We ran r2SCAN on IrAu$_2$Sn$_6$ (space group Immm) and found that its real part ε$_1$ of the complex permittivity for 633 nm light is -13 and its imaginary part of the dielectric function at 633 nm is 26. When Y$_3$MgRh$_4$ (space group R-3m) is calculated with r2SCAN, the 4d orbital population per Y atom (occupied states) is 2.1, the band center ε_4d − E$_F$ of occupied Y states is -2.57 eV, the 4d orbital population per Rh atom (occupied states) is 8.5 and the band center ε_4d − E$_F$ of occupied Rh states is -2.33 eV. When CaPd$_4$SnP$_2$ (space group P4/mmm) is calculated with r2SCAN, the atomic volume is 17.7 Å^3/atom. When Zr4Nb2Ga3N3 (space group C2/c) is calculated with r2SCAN, the ħω_p is 3.10 eV, the rms Fermi velocity ⟨v_F²⟩^(1/2) is 3.56 ×10⁵ m/s, the product of electrical resistivity ρ and carrier mean free path λ is 20.1 ×10⁻¹⁶ Ω m², the lowest plasma frequency ω$_p$ is 2.07 eV, the highest plasma frequency ω$_p$ in any direction is 3.65 eV and the product of resistivity and electron mean free path along the most favourable axis is 15.1 ×10⁻¹⁶ Ω m². When YAuIn (space group P-62m) is calculated with r2SCAN, the Im ε$_{inter}$ at ħω = 3 eV is 18 and the Im ε$_{inter}$ at ħω = 5 eV is 5.8. When La$_3$EuZr$_4$O$_{14}$ (space group R-3m) is calculated with r2SCAN, the net magnetization is 0.22 T. When CrMn (space group Pm-3m) is calculated with r2SCAN (remark: metallic, and in good metals electrons carry most of the heat), the B/G is 1.38, the v$_l$ is 5.12 km s⁻¹, the transverse elastic wave velocity v$_t$ is 3.11 km s⁻¹, the mean sound speed is 3.43 km s⁻¹, the Debye temperature T$_D$ is 423 K and the glass limit of κ$_{lat}$ is 1.1 W/mK. We ran r2SCAN on Y$_2$Pt$_4$AlSn$_3$ (space group P-4m2) and found that its enthalpy of formation is -0.91 eV per atom. When Cs$_2$LaPuSe$_4$ (space group P2/m) is calculated with r2SCAN+rVV10, the magnitude of the Pu spin magnetic moment with spin-orbit coupling is 4.66 Bohr magnetons and the net spin magnetisation including spin-orbit coupling is 4.85 μB per formula unit. We ran r2SCAN on La$_{12}$Ag$_5$In (space group Immm) and found that its ħω_p is 1.73 eV, its rms Fermi velocity ⟨v_F²⟩^(1/2) is 1.70 ×10⁵ m/s, its product of electrical resistivity ρ and carrier mean free path λ is 31.0 ×10⁻¹⁶ Ω m², its lowest plasma frequency ω$_p$ is 1.61 eV, its highest plasma frequency ω$_p$ in any direction is 1.82 eV and its product of resistivity and electron mean free path along the most favourable axis is 28.5 ×10⁻¹⁶ Ω m². When Ni$_3$ZnSi$_2$ (space group P6/mmm) is calculated with r2SCAN, the Im ε$_{inter}$ at ħω = 3 eV is 7.6 and the Im ε$_{inter}$ at ħω = 5 eV is 8.2. When NpTe$_3$ (space group Cmcm) is calculated with r2SCAN+rVV10, the magnitude of the Np spin magnetic moment with spin-orbit coupling is 3.65 Bohr magnetons. We ran r2SCAN on Nb$_4$AuAl (space group Cmmm) and found that its calculated band gap with SOC is 0.00 eV. When YSc2In9 (space group P4/mmm) is calculated with r2SCAN, the density of states at the Fermi level is 0.48 per eV per atom. When Ti$_2$Ta$_2$NbC$_5$ (space group R3m) is calculated with r2SCAN, the electric field gradient V$_{zz}$ at Nb is -0.38 ×10²¹ V/m², the Nb quadrupolar asymmetry parameter η$_Q$ is 0.00, the modulus of the niobium nuclear quadrupole coupling e²Qq/h is 2.95 MHz and the highest pure quadrupole resonance frequency of niobium is 0.492 MHz. When Li$_3$BaTcN$_3$ (space group R-3) is calculated with r2SCAN, the electron band mass is 1.50 m0.